- hexagonal MoSSe (space group No. 187), neutral vacant molybdenum site (next to 6 S), supercell size: 24 atoms: PBE+D3(BJ) avg. 1NN radial relaxation around the defect (+ outward, − inward) 0.015 angstrom, largest atomic shift in the host crystal 0.045 angstrom
- calcite-type vanadium borate (space group No. 167), titanium on the vanadium site, 1 out of 8: DFT (PBE) (remark: doubtful: it includes the strain energy of another functional's geometry) substitution energy E<sub>sub</sub> -1.60 eV
- SnGeSi2O8 (space group Cmmm): DFT (PBE) a 6.207 angstrom, length of lattice vector b 6.371 angstrom, unit-cell edge length c 5.785 angstrom
- α-lead difluoride, (010) slab, slab thickness = 7.8 Å: DFT (PBEsol) electron affinity 2.20 eV
- orthorhombic TiCrTa<sub>2</sub>O<sub>8</sub> (space group No. 44): CHGNet 0.3.0 (machine-learned potential) cell volume per atom 11.5 Å³ per atom
- akimotoite (magnesium metasilicate) (space group No. 148), (11-20) slab, slab thickness = 9.4 Å: r2SCAN meta-GGA electron affinity 2.48 eV
- rhombohedral NaSbSSe (space group No. 160): HSE06 hybrid DFT calculated maximum gap around the Fermi energy 1.543 eV, calculated HOMO-LUMO gap 1.543 eV
- monoclinic FeTi<sub>2</sub>S<sub>4</sub> (space group No. 12), (001) slab, slab thickness = 15.0 Å: DFT (PBE) (remark: doubtful) specific surface energy 1.46 J m-2
- monoclinic PZT 50/50 (space group No. 6), neutral vacant lead site, supercell size: 30 atoms: DFT (PBEsol) avg. 1NN radial relaxation around the defect (+ outward, − inward) 0.209 angstrom, largest atomic shift in the host crystal 0.784 angstrom
- tetragonal Al<sub>5</sub>Sb<sub>4</sub>Bi (space group No. 119), neutral bismuth interstitial, supercell size: 50 atoms: DFT-LDA calculated HOMO-LUMO gap 0.000 eV
- PtFeCo3Ni3 (space group P4mm), under -1.5% of biaxial strain in the (001) plane: WC density of states within about 0.4 eV of the Fermi energy 1.151 states/eV per atom, DOS spin polarization near E<sub>F</sub> -51.43 %, maximum local spin moment 2.684 Bohr magnetons
- monoclinic Pb<sub>8</sub>SSe<sub>3</sub>Te<sub>4</sub> (space group No. 12): DFT-LDA calculated maximum gap around the Fermi energy 0.352 eV, calculated HOMO-LUMO gap 0.352 eV
- tetragonal LuScP<sub>2</sub> (space group No. 123), (110) slab, slab thickness = 5.4 Å: DFT (PBE) specific surface energy 0.75 J m-2
- tetragonal NaMgAs (space group No. 129), (001) slab, slab thickness = 21.6 Å: DFT (PBE) average nearest-neighbor distance ⟨d<sub>NN</sub>⟩ 2.833 angstrom, film thickness t from the outermost nuclear positions 19.37 angstrom, minimum nearest-neighbour distance 2.705 angstrom
- trigonal ordered AlP<sub>0.5</sub>Sb<sub>0.5</sub> (space group No. 156), (11-20) slab, slab thickness = 6.1 Å: MACE-MPA-0 (machine-learned potential) specific surface energy 0.46 J m-2
- ZrOS (space group P213), (001) surface, 8.6 Å film: DFT (PBE) specific surface energy 1.27 J m-2
- orthorhombic NbMo (space group No. 65), (010) slab, slab thickness = 4.6 Å: r2SCAN meta-GGA workfunction 4.48 eV
- BiSb<sub>3</sub>Se<sub>2</sub>Te<sub>4</sub>, nanosheet: DFT (PBE) electron affinity 4.46 eV
- tetragonal ordered Mg<sub>0.25</sub>Zn<sub>0.75</sub>O (space group No. 115), nitrogen on the oxygen site (next to 4 Zn), 1 out of 16: DFT (PBEsol) (remark: doubtful) total magnetization of the cell 0.333 Bohr magnetons, maximum local spin moment 0.124 Bohr magnetons
- 3C-silicon carbide, (110) slab, H-terminated 7.7 Å slab: HSE06@PBE calculated minimum direct band gap 3.158 eV; vs lab value: bulk SiC (3C, F-43m): smallest direct gap = 6.0 eV (298 K)
- orthorhombic V<sub>2</sub>NbTa<sub>2</sub>C<sub>5</sub> (space group No. 71): DFT (PBE) cell volume per atom 10.5 Å³ per atom
- tetragonal BZO (space group No. 140), (100) slab, slab thickness = 11.9 Å: r²SCAN+D3(BJ)-ATM electron affinity 2.14 eV
- Cd2SeTe (space group P3m1), (11-20) surface, 6.7 Å film: TPSS (remark: doubtful: it includes the strain energy of another functional's geometry) specific surface energy 0.19 J m-2
- Mo3Se2STe3, sheet: DFT-LDA (remark: doubtful) VBM depth below vacuum 5.05 eV